Computed values

Calculations on MgZn₄Se₅ (I4̄m2, #119) (-4.5% biaxial strain in the (001) plane) with PBEsol yield an energy relative to the unstrained cell of 23.10 meV/atom and a mean in-plane stress, positive in tension of -3.734 GPa.